Calculations on PbBi₂O₄Br₂ (space group Ccce) with r2SCAN+rVV10 yield a V/N of 18.2 Å³/atom.
With PBEsol+DMFT at 600 K, paramagnetic, we obtain for LiMnTiI₆ (space group R3) a maximum persistent local magnetic moment along one axis in the paramagnetic state (DMFT) of 4.8 μ_B and a DMFT band gap in the paramagnetic phase of 0.5 eV.
With HSE06, we obtain for KTaSe₃ (space group C222₁) a calculated energy gap of 0.00 eV.
With r²SCAN, we obtain for Zr3Nb2GaAl3 (space group P63/mcm) a net spin moment of 0.00 μB per atom.
Calculations on KCu₆Sn₂ (space group P4/mmm) with r²SCAN yield a net spin moment of 0.00 μB per atom.
Calculations on Cs2PtI2Cl4 (space group I4/mmm) with HSE06 yield a calculated energy gap of 1.54 eV.
Calculations on CaBe₂(BO₃)₂ (space group P1̄) with r2SCAN+rVV10 yield a density ρ of 2.83 g/cm³ and a cohesive energy (E_coh) of 6.55 eV per atom.
Calculations on MgZrNiZn (space group F4̄3m) with r2SCAN+rVV10 yield a net spin moment of 0.00 μB per atom.
With HSE06, we obtain for V2B2O5 (space group P21) an E_g (HSE06) of 3.60 eV.
Calculations on CsCl-type PdIn with r²SCAN yield a density ρ of 10.53 g/cm³, an energy above the convex hull of competing phases of 6 meV atom⁻¹, a cohesive energy (E_coh) of 3.82 eV per atom and a D(E_F) of 0.31 per eV per atom.
Calculations on U₃Fe₂Si₇ (space group Cmmm) with PBE yield a net spin moment of 0.00 μB per atom.
Calculations on LiTa₂S₄ (space group P6̄m2) with r²SCAN yield a maximum local moment m_max of 0.33 μ_B, a volume magnetization μ_0M of 0.04 T, an abs((N_↑ − N_↓)/(N_↑ + N_↓)) at E_F of 28 % and an energy of the lowest non-ferromagnetic order relative to the ferromagnetic state of 0.0 meV per magnetic atom.